First-principles data

CoCu$_2$Al$_4$ in C2/m
functional: HISS
calculated bandgap energy: 0.00 eV

Hf$_6$InBi in Pm$\bar{3}$, in the Ti$_6$InBi lattice
functional: r2SCAN+rVV10
calculated bandgap energy: 0.00 eV